Q: What does DFT (PBEsol) give for Zr4RuCu (space group Cmmm) (-0.5% biaxial strain in the (100) plane)?
A: The lowest Γ-point phonon frequency excluding acoustic modes (imaginary reported as negative) is 91.36 cm^-1.

Q: What does PBEsol on HSE06 bands+SOC give for InAlZnO4 (space group R3m)?
A: The mean mobility of electrons over crystal directions at 300 K is 265.7 cm2/V·s, the electron mobility in the ab plane at 300 K is 282.0 cm2/V·s and the electron mobility (∥ c, 300 K) is 233.1 cm2/V·s.

Task: estimate the DFT (PBEsol) result for CuGeAsS (space group R3m) (remark: doubtful).
Answer: c-axis phonon thermal conductivity κph at T = 300 K 15.64 W/(m·K)

Task: estimate the HSE06 hybrid DFT result for ZrNi2Zn3 (space group P6/mmm).
Answer: formation energy per atom -0.32 eV atom⁻¹

Q: What does HSE12s give for V5Si (space group Cmmm)?
A: The lowest Γ-point phonon frequency excluding acoustic modes (imaginary reported as negative) is 168.0 cm^-1.

Task: estimate the PET-OMat-S (machine-learned potential) result for Rb2HfCl6 (rubidium hexachlorohafnate) (space group P-3m1).
Answer: formation energy per atom -2.17 eV atom⁻¹

Task: estimate the HSE06 hybrid DFT result for Ti4SiC2As (space group P-6m2).
Answer: theoretical band gap Eg 0.00 eV

Task: estimate the HSE06 hybrid DFT result for HgCu4 (space group I4/m).
Answer: formation energy per atom 0.04 eV atom⁻¹

Q: What does HSE06 hybrid DFT give for W2TaMo3 (space group P4mm)?
A: The density of states N(E) averaged over approximately EF ± 0.2 eV is 0.366 states/eV per atom, the G_VRH is 136.2 GPa, the Hill-averaged Young's modulus is 353.3 GPa, the C11 is 526.3 GPa, the C12 is 177.2 GPa and the C13 is 173.8 GPa.

Task: estimate the PET-OMAD-S (machine-learned potential) result for ordered HgS0.75Se0.25 (space group R3m).
Answer: formation energy per atom -0.19 eV atom⁻¹

Task: estimate the PET-OMat-S (machine-learned potential) result for ordered Mg0.2Hg0.6Zn0.2Te (space group R3m) (at 3 GPa).
Answer: cell volume per atom 32.5 A^3/atom

Task: estimate the r2SCAN meta-GGA result for Sr3W2O9 (space group R-3m).
Answer: cell volume per atom 12.8 A^3/atom

Task: estimate the PBEsol+DMFT result for VSi2 (vanadium disilicide) (space group Cmcm) (on the lattice of TiSi2).
Answer: theoretical band gap Eg 0.00 eV
As measured, unstrained VSi2 (P6222) has a band gap of 0 eV (a metal, no gap).

Task: estimate the HLE17 result for ZnAt2 (space group P4_2/nmc).
Answer: CBM effective mass 0.24 m_e

Task: estimate the rVV10 result for ZrSnSSe3 (space group Cm).
Answer: a-axis lattice constant 6.642 angstrom, cell length b 3.841 angstrom, lattice parameter c 12.19 angstrom, D_calc 5.113 g/cm3, average distance from each atom to its closest neighbor 2.700 angstrom and mean separation ⟨d⟩ between zirconium and its 6 closest neighbors 2.674 angstrom

Q: What does PET-MAD-S 1.6+D3(BJ) (machine-learned potential) give for rhombohedral molybdenum(IV) sulfide (+1% uniaxial strain along [1-100])?
A: The lowest Γ-point phonon frequency excluding acoustic modes (imaginary reported as negative) is 261.2 cm^-1.